MnFe2Co4Ni5 [Pmm2], ε_biax = +0.8% in the (001) plane by PBE -> density of states N(E) averaged over approximately E_F ± 0.4 eV 1.012 states/eV per atom, spin polarisation near the Fermi level -37.87 %, maximum spin magnetic moment on a single atom 3.079 μB, strain-induced change in total energy 0.922 meV atom⁻¹, average of the two in-plane principal stresses (tension taken as positive) 1.690 GPa
WMo5N6 [P-3m1] by PBE -> density of states N(E) averaged over approximately E_F ± 0.4 eV 0.484 states/eV per atom
IrNi3Si4 [Pmc21] by r²SCAN -> density of states N(E) averaged over approximately E_F ± 0.4 eV 0.270 states/eV per atom
W3MoGe2Si6 [C2/m], ε_biax = -3% in the (100) plane by PBEsol -> density of states N(E) averaged over approximately E_F ± 0.4 eV 0.155 states/eV per atom